DFT results

crystal	space group	system	functional	remark	result
tetragonal lithium metathioborate	I4̄2d	-	MACE-MPA-0 (machine-learned potential)	-	GH 39.09 GPa; aggregate Young's modulus Y (VRH) 100.8 GPa; C11 140.9 GPa; C12 44.38 GPa; C13 63.55 GPa; C33 97.52 GPa
hexagonal CaZnGe (112̄0)	P6₃/mmc	thickness t = 6.4 Å	r2SCAN+SOC	-	work function φ 4.1 eV
rhombohedral ScRh₄Ga₃ (101̄0)	R3̄m	thickness t = 5.0 Å	HSEsol	-	density of states within about 0.2 eV of the Fermi energy 0.388 states/eV per atom
rhombohedral Mn₂ZnC	R3m	-	MACE-MPA-0 (machine-learned potential)	-	bulk elastic modulus 116 GPa
monoclinic Pd₈AuZn₂	C2/m	-	SevenNet-l3i5 (machine-learned potential)	-	volume 15 A^3/atom
tetragonal Nb₅Ir₄Zn	P4/mmm	point defect Ta_Nb (site 2 of 3), 1 of 20 replaced	BEEF-vdW	doubtful: it includes the strain energy of another functional's geometry	substitution energy E_sub -0.1 eV
tetragonal FeIr₂Rh (100)	I4/mmm	thickness t = 3.8 Å	r²SCAN	-	average nearest-neighbour interatomic distance 2.557 angstrom; film thickness measured between the outermost atomic centers 1.824 angstrom; shortest interatomic distance d_min 2.550 angstrom
orthorhombic Fr₄RbBr₅ (100)	Immm	thickness t = 5.1 Å	SCAN+rVV10	-	electron affinity 1.3 eV
trigonal Rb₂LiRhBr₆ (101̄0)	P3̄m1	thickness t = 12.6 Å	TM	doubtful: it includes the strain energy of another functional's geometry	specific surface energy 0.1 J m-2
rhombohedral Ce₅Fe₂B₆	R3̄m	neutral point defect Vac_Ce (17-fold site), 52-atom supercell	r2SCAN+rVV10	doubtful: this method may have relaxed the cell to another structure than the given one	density of states within about 0.4 eV of the Fermi energy 1.026 states/eV per atom
rhombohedral Ru₂Pt₃ (101̄1)	R3̄m	thickness t = 7.0 Å	HSEsol	-	density of states within about 0.2 eV of the Fermi energy 0.791 states/eV per atom
triclinic ordered KInAs₀.₅P₀.₅	P1̄	-	LDA	-	me* 0.17 m₀
rhombohedral CdAt₂	R3̄m	atomically thin sheet, 3 monolayers	rVV10	-	VBM depth below vacuum 5.8 eV
NbMn₂ Laves phase (101̄0)	-	thickness t = 12.4 Å	HSE	doubtful: it includes the strain energy of another functional's geometry	specific surface energy 3.1 J m-2
tetragonal Ir₅Ge₇	I4mm	neutral point defect Ir_Ge (5-fold site), germanium-rich, 36 atoms/cell	GGA-PBEsol	-	energy of formation 4.1 eV
orthorhombic ordered In₀.₆Al₀.₄N	Imm2	neutral point defect Inᵢ, supercell size: 30 atoms, reference: pure elements	HSE	doubtful: it includes the strain energy of another functional's geometry	energy of formation 8.2 eV